Computed values

When tantalum-doped SnO2 (P42/mnm) with [Ta_Sn] = 5.7×10²⁰ cm⁻³ (2.08% of that sublattice) (periodic array of neutral dopants, at the undoped r2SCAN lattice, no spin-orbit coupling) is calculated with r²SCAN (remark: not checked against measurements), the theoretical host E_g without dopants is 1.787 eV.

We ran HSE06 on r2SCAN geometries on heavily Ge-doped In2O3 (Ia-3) with 3.12% substitution on the In sublattice (9.5×10²⁰ cm⁻³) (periodic array of neutral dopants, site beside 6 O, at the undoped r2SCAN lattice, site symmetry -3, no spin-orbit coupling) (remark: not checked against measurements) and found that its theoretical host E_g without dopants is 2.587 eV.

When P63mc GaN containing 2.7×10²¹ cm⁻³ of Zn_Ga substitutional defects (6.25% of Ga sites) (periodic array of neutral dopants, at the undoped r2SCAN lattice, no spin-orbit coupling) is calculated with HSE06 on r2SCAN geometries (remark: not checked against measurements), the theoretical host E_g without dopants is 3.199 eV.

When chlorine-doped SnO2 (P42/mnm) with [Cl_O] = 5.7×10²⁰ cm⁻³ (1.04% of that sublattice) (periodic array of neutral dopants, at the undoped r2SCAN lattice, site symmetry mm2, no spin-orbit coupling) is calculated with TASK on r2SCAN geometries (remark: not checked against measurements), the theoretical host E_g without dopants is 2.654 eV.